Simulation summary

| Crystal | System | Method | dNN(Ru–S) at q = +2 [Å] | dNN(Ru–S) at q = +1 [Å] | dNN(Ru–S) at q = 0 [Å] | dNN(Ru–S) at q = -1 [Å] | dNN(Ru–S) at q = -2 [Å] |
|---|---|---|---|---|---|---|---|
| CdI2-type HfS2 | Ru interstitial (Ru(i)) | r²SCAN+rVV10 | 2.46 | 2.46 | 2.32 | 2.31 | 2.29 |